{"formula": "wet-etch intermediate for breaking the Ti-N bond of TiF3-NH2 (cluster model for the oxidised surface of Ti nitride) with aqueous HF", "case": "3 further explicit waters, etchant at 1 mol/L, a path on which the metal first binds the new group; at this point: with the bond whole and a new group other than water on the metal", "xc": "B3LYP-D4/C-PCM", "distance between the central Ti and the leaving N [Å]": 2.221, "Ti-O bond length (entering group) [Å]": 2.115, "entering group–reaction centre–leaving group bond angle [deg]": 85}